Calculated properties

mBJ run on Pb4SSe2Te (Cccm, no. 66) (remark: doubtful) finished: extinction coefficient at 589 nm = 1.197
DFT-HSE06 run on In4Al2Sb3As3 (P-4m2), +1.2% biaxial strain in the (001) plane (remark: doubtful) finished: extinction coefficient at 589 nm = 0.763